DFT results

formula & space group & case & functional & surface formation energy [J m-2] \\
\hline
actinium platinum silicide AcPtSi & P4/nmm & (001) face & r2SCAN+rVV10 & 0.55 \\
KSrAl5Ge & P4/nmm & (001) surface & r2SCAN+rVV10 & 0.19 \\